Computed values

Formula	Space group	Method	Static powder SHG coefficient [pm/V]	Zero-frequency NLO coefficient d for co-polarized fields, maximized over direction [pm/V]
Nb7Sr4Na5O24	R3	r2SCAN, static, by perturbation theory	7.03	9.06
fresnoite (TiBa2Si2O8)	-	r2SCAN, static, by perturbation theory	2.98	3.43
Li2VO4H	Pmn2_1	r2SCAN, static, by perturbation theory	2.74	6.63
KSb3O4I2	P1	r2SCAN, static, by perturbation theory	11.34	18.11